Computed values

Task: estimate the PET-OMat-S (machine-learned potential) result for the (101) surface of Fe5Ir (P4/mmm) (8.0 Å film).
Answer: surface energy 2.5 J/m²

Q: What does HSE06 give for the (010) surface of Sc2V2O7 (C2/m) (8.9 Å film)?
A: The ionization potential is 4.7 eV.